Calculated properties

The reaction Hf(OtBu)4 → Hf(OtBu)3* + OtBu* (Hf(OtBu)4 = tetrakis(tert-butoxo)hafnium) on a-WO$_{3}$ with 4.1 OH/nm² (W native oxide model) (1.46 nm² cell, gas at 10 Pa) was studied in transition-state theory on r2SCAN+rVV10 (remark: this method missed its lab check on sticking probabilities; a higher saddle may lie on the way; one patch of a glass that a learned potential made; the product can fall back, so it assumes a further step that takes 1 s; with estimated vibrations), where its log10 of the net rate per site in s⁻¹, ignoring competing reactions (150 °C) equals -0.3, its log10 of the net rate per site in s⁻¹, ignoring competing reactions (250 °C) equals -3.7, its log10 of the net rate per site in s⁻¹, ignoring competing reactions (350 °C) equals -6.1 and its log10 of the net rate per site in s⁻¹, ignoring competing reactions (450 °C) equals -7.8.

Within PBEsol ΔSCF on HSE06 geometries, an O atom (bonded to 2 Si at 1.59 to 1.67 Å with an angle of 144°; 1.6 Å from the defect's centre; 0.2 Å into the Si from the interface) at a Si dangling bond (backed by two Si and one O) (charge +1; 1.1 Å into the Si from the interface) in a stack of HfO$_{2}$-on-silicon system with (001) substrate orientation (remark: atoms' shifts narrowly missed their lab check; one small model of the interface; includes this model's interface dipole) is found to have a core-level O 1s binding-energy shift (relative to the mean line inside the amorphous HfO2 without the defect) of 1.09 eV, an initial-state part of the O 1s shift (relative to the mean line inside the amorphous HfO2 without the defect) of 1.20 eV and a final-state (screening) part of the O 1s shift (relative to the mean line inside the amorphous HfO2 without the defect) of -0.11 eV.

Within HSE06, an O vacancy near the interface of monoclinic HfO2(001) on amorphous SiO2 (6.2 Å into the amorphous SiO2 from interface 2, at a site bonded to 2 Si) (remark: one site in one model; includes a wider rearrangement of the stack; not converged with the cell's size; this method missed its lab check; includes rebonding) is found to have a mass-weighted displacement ΔQ between the charge states (+2/0) of 18.2 amu^½ Å.

An O atom (neighbours Zn at 2.04 Å (which has 4 O), Zn at 2.07 Å (5 O), In at 2.13 Å (5 O), In at 2.13 Å (6 O); 2.55 Å from the defect) at interstitial H (charge 0; as H on metal; nearest metals Zn at 1.7 Å, In at 2.4 Å, Ga at 2.5 Å, Ga at 2.6 Å and In at 3.0 Å) in amorphous InGaZnO4 (cooled at 3 K/ps) was studied in HSE06 on r2SCAN geometries (remark: a learned potential made the glass; this form is never the stable one in HSE06), where its net s spin on the atom (in its PAW sphere) equals 0.002 electrons and its net p spin on the atom (in its PAW sphere) equals 0.044 electrons.

Within rev-vdW-DF2//r2SCAN+rVV10, initially bare CoSi2(111), ending in a Si-Co-Si trilayer, after adsorbing 16.4 H per nm² (1.10 nm² cell) is found to have a work function of 4.73 eV and a change in work function from the unmodified surface of -0.57 eV.

Within r2SCAN+rVV10, one Kr atom in hydrogenated a-C containing 36 atom % H (C$_{96}$H$_{54}$ supercell) (at one cell's lowest site, centred 2.38 Å from the nearest atom of the undisturbed glass, closest contact Kr to H 2.60 Å) (remark: not checked against measurements; the glass is a bond-switching model) is found to have a solution energy (from the free gas, negative if bound) of 0.11 eV and a zero-point correction to the solution energy of 0.02 eV.

Cr3Si-type Mo$_{3}$Sn was studied in RPBE + Boltzmann transport (remark: the same calculation in r2SCAN missed its lab check), where its phonon-limited resistivity at 295 K equals 19.8 μΩ cm, its phonon-limited resistivity at 373 K equals 25.6 μΩ cm and its phonon-limited resistivity at 673 K equals 47.1 μΩ cm.

an intermediate of the gas-phase ligand exchange Al(CH3CH(CH3)O)(CH3)2 + BH3 → AlH(CH3)2 + BH2OCH(CH3)2 (singlet, with both the old and the new bonds) was studied in PW6B95-D3(BJ)//ωB97X-D3(BJ) (remark: not checked against measurements), where its enthalpy at 298 K relative to the separated reactants equals -160.4 kJ/mol.

gaseous AsOF (name: fluorooxoarsenic) was studied in ωB97X-D3(BJ), where its As-O distance equals 1.593 Å, its As-F distance equals 1.745 Å and its F-As-O angle equals 106 degrees.

Within rev-vdW-DF2//r2SCAN+rVV10, the etch step (*Si)SiCl3 + HCl(g) → *SiH + SiCl4(g) (HCl breaking the last Si-Si back bond) on Si(111) capped by a monolayer of H, one on each topmost Si (1.15 nm² cell) (remark: r2SCAN+rVV10 missed its lab check on barriers) is found to have an activation barrier (from the adsorbed state) of 2.03 eV, a transition-state energy (relative to the separated reactants) of 1.83 eV, a reverse barrier (from the adsorbed products) of 2.42 eV and an overall barrier (largest rise from any state to a later one, desorption included) of 2.03 eV.

$\mathrm{Zn_{i}}$ diffusion in gallium mononitride (path: the lowest for long-range travel within one plane, charge +2) was studied in r2SCAN (remark: a rival form or path lies close; not checked against measurements), where its migration barrier at a hydrostatic volume change of -1.5% equals 1.148 eV, its migration barrier at a hydrostatic volume change of +1.5% equals 0.998 eV, its migration barrier at -2% biaxial strain in the (001) plane equals 1.171 eV, its migration barrier at +2% biaxial strain in the (001) plane equals 0.968 eV, its migration barrier at -1% strain under uniaxial stress along [100] in the most favourable orientation equals 1.037 eV and its migration barrier at +1% strain under uniaxial stress along [100] in the most favourable orientation equals 1.022 eV.

the gas-phase ion-pair formation e⁻ + CF3CF=CHF → CF3CCHF⁺ (rearranged) + F⁻ + e⁻ (parent molecule: (Z)-1,2,3,3,3-pentafluoropropene) was studied in PBE0-D3(BJ)//ωB97X-D3(BJ) (remark: not checked against measurements), where its thermochemical threshold energy at 0 K equals 9.55 eV.

Within r2SCAN, an O atom (bonded to 2 In and 1 Ga; 3.18 Å from the defect) at an O vacancy holding one H (charge +1; as H on metal; the missing O was bonded to 4 In; nearest metals In at 2.1 Å, In at 2.2 Å, In at 2.3 Å, Ga at 3.3 Å and In at 3.6 Å) in amorphous In-Ga mixed oxide with a molar In-to-Ga ratio of 1:2 (remark: such values missed their lab check; a learned potential made the glass) is found to have a quadrupole coupling C_Q of ¹⁷O of 4.93 MHz and a field-gradient asymmetry η of 0.52.

the second transition state in the aqueous cleavage of the Si-C bond of Si(OH)3-CH2SiH3 (a cluster model of SiC or SiCO) by acid hydrolysis with H3O⁺ (no further explicit waters, etchant at 1 mol/L, direct path with no adduct; at this point: Si-O forms and Si-C breaks) was studied in B3LYP-D4/C-PCM, where its Si-C distance (bond to the leaving group) equals 2.029 Å, its magnitude of the imaginary frequency equals 63 cm-1, its Si-O distance (forming bond) equals 2.708 Å and its angle between the forming bond and the bond to the leaving group equals 172 degrees.

cubic nickel monoaluminide (Pm-3m) (under a constant hydrostatic pressure of 8 GPa, in tension along [100], other stresses relaxed, stress and strain counted from the hydrostatic state) was studied in PBEsol, where its true tensile stress (at 30% tensile strain) equals 22.2 GPa, its true tensile stress (at 32.5% tensile strain) equals 26.0 GPa, its true tensile stress (at 35% tensile strain) equals 29.9 GPa and its true tensile stress (at 37.5% tensile strain) equals 33.6 GPa.

the surface reaction cyclo[C(C(CH)(CH$_{3}$))CHCHC(CH$_{2}$)CHCH](a) → cyclo[C(C(C)(CH$_{3}$))CHCHC(CH$_{2}$)CHCH](a) + H(a) on the Ru(0001) facet was studied in RPBE//rev-vdW-DF2, where its activation barrier from the adsorbed reactant equals 0.23 eV.

Within PBEsol, wurtzite GaN with Sc on 8.33% of the cation sites ((0001) film at +2% biaxial strain, one quasi-random Ga44Sc4N48 cell) (remark: not checked against measurements) is found to have a lattice constant a of 3.274 Å and a lattice constant c of 5.133 Å.

the aqueous conversion of [Ta(NO3)(OH)4(H2O)] (distorted octahedral, singlet, ligand bound by 1 O) to [Ta(NO3)(OH)4(H2O)] (pentagonal bipyramidal, singlet, ligand bound by 2 O) (ligand, in any protonation state: nitrate) was studied in ωB97M-V/SMD//B3LYP-D4 with no outer waters (remark: not checked against measurements), where its standard Gibbs energy change at 25 °C equals -2.2 kJ/mol.

Within rev-vdW-DF2, the surface step Ir(CH$_{2}$CHCH$_{2}$)$_{2}$* + O* → Ir(CH$_{2}$CHCH$_{2}$)(CH$_{2}$CCH$_{2}$)* + OH* on the (111) face of iridium (remark: this method puts whole depositions too far uphill) is found to have a reaction energy (each species adsorbed separately) of -0.03 eV.

Within DD-PBE0 on HSE06 geometries, an aluminum atom occupying a silicon lattice site in β-trisilicon tetranitride (P6$_{3}$/m) (charge 0, spin 1/2, about Cs symmetry) is found to have a net spin on all the Al atoms of 0.00 electrons, a net spin on all the N atoms of 1.00 electrons and a net spin on all the Si atoms of 0.00 electrons.

A Zn atom (bonded to 4 O; 3.07 Å from the defect) at an O vacancy holding one H (charge -1; as H on metal; the missing O was bonded to 2 In, 1 Ga and 1 Zn; nearest metals In at 2.0 Å, Zn at 2.0 Å, Ga at 2.5 Å, In at 2.6 Å and Zn at 3.1 Å) in a-InGaZnO (In:Ga:Zn = 1:3:6) was studied in r2SCAN (remark: not checked against measurements; a learned potential made the glass; the structure isn't a minimum in HSE06; metals trap two of the electrons, and in HSE06 such forms are almost never as stable as charge +1; includes a lasting rearrangement of the glass; without the cell's charged background, about 0.2 eV higher per unit of positive charge; with the core hole its sign may differ), where its initial-state Zn 1s binding-energy shift (relative to its element's mean in the defect-free film) equals -0.24 eV and its initial-state Zn 1s binding-energy shift (relative to the same atom without the defect) equals -0.18 eV.

Within CCSD(T)//ωB97X-D3(BJ), the gas-phase dissociative electron attachment e⁻ + LaCl2(OMe) → LaCl(OMe) + Cl⁻ (remark: not checked against measurements) is found to have a thermochemical threshold energy at 0 K of 1.75 eV.

Within ωB97M-V/SMD//B3LYP-D4, the fourth transition state in the aqueous cleavage of the Si-O bond of SiF3-OSi(OH)3 (a cluster model of SiO2) by two HF (3 further explicit waters, etchant at 1 mol/L, its parts already together, associative path; at this point: Si-O breaks) is found to have an intrinsic atomic orbital charge on the central Si of 2.09 e and an intrinsic atomic orbital charge on the leaving O of -0.92 e.

Within RPBE on rescaled r2SCAN geometries, an isolated [100] nanowire with a diameter of 0.43 nm, made of cubic elemental rhodium (Fm-3m) (4 atoms per repeat) (remark: this method missed its lab check on elements' work functions) is found to have a work function of 3.93 eV.

Within r2SCAN on HSE06 geometries, F on O's site next to F on O's site in alpha-quartz SiO2 (P3221) (charge +1, spin 1/2, about C1 symmetry, nucleus: Si with 3 O at 1.59 to 1.60 Å, with the most spin) (remark: this charge is never the stable one) is found to have a net spin on the atom (in its Voronoi cell) of 0.401 electrons.

Within LDA, Ruddlesden-Popper Ba3Zr2O7 (stress-free, space group Cmcm, the ideal Ruddlesden-Popper cell's axes a ≤ b, single domain at 0 K and fixed strain) (remark: functionals give different space groups) is found to have a mean static permittivity of 39.2, a static permittivity along a of 46.7, a static permittivity along b of 46.7 and a static permittivity along c of 24.3.

the bond scission of adsorbed CH$_{3}$C(O)CC(CH)O that gives CH$_{2}$C(O)CC(CH)O* and H* on molybdenum (110) was studied in RPBE//rev-vdW-DF2, where its activation barrier from the adsorbed reactant equals 1.00 eV.

Within rev-vdW-DF2, SiH$_{3}$SiH$_{2}$ adsorbed on Si-terminated IrSi(011) (axes b < a < c) (remark: an adsorbate has partly split) is found to have a shortest bond from adsorbate Si to surface Ir of 2.33 Å, a shortest bond from adsorbate Si to surface Si of 2.50 Å, a shortest bond from adsorbate H to surface Si of 1.70 Å, a longest Si-H bond length within the adsorbate of 1.67 Å and a Si-Si bond length within the adsorbate of 2.74 Å.

Within HISS, a regular Si-O bond near the interface of SiO2 on GaN(1-100) (1.3 Å into the amorphous SiO2 from interface 1, total charge 0, reaction: Si-O + H2 → Si-H + H-O) (remark: one path at one site in one model; not checked against measurements) is found to have an energy of the initial state relative to the neutral site alone and H2 in the gas of 0.19 eV, an energy of the transition state relative to the neutral site alone and H2 in the gas of 3.31 eV and an energy of the final state relative to the neutral site alone and H2 in the gas of 1.76 eV.

A boron atom occupying a silicon lattice site in orthorhombic disilicon dinitride oxide (Cmc2$_{1}$) was studied in HSE06 (remark: a lower state may be missing; not checked against measurements), where its emission width at 300 K (electron capture at charge 0) equals 0.79 eV.

the gas-phase dissociative electron attachment e⁻ + MoF(NH2) → Mo(NH2)⁻ + F was studied in CCSD(T)//ωB97X-D3(BJ) (remark: not checked against measurements), where its thermochemical threshold energy at 0 K equals 4.94 eV.

Within harmonic transition-state theory on rev-vdW-DF2, Al(C$_{2}$H$_{5}$)I* → Al(C$_{2}$H$_{5}$)* + I* on the Al-terminated Al$_{3}$Ta(110) surface (remark: this method missed its lab check on barriers; the saddle has no imaginary mode on a rigid slab) is found to have a log10 of the forward rate constant in s⁻¹ (200 °C) of 9.3, a log10 of the forward rate constant in s⁻¹ (300 °C) of 9.9, a log10 of the forward rate constant in s⁻¹ (400 °C) of 10.3 and a log10 of the backward rate constant in s⁻¹ (300 °C, per site at unit coverages) of 12.5.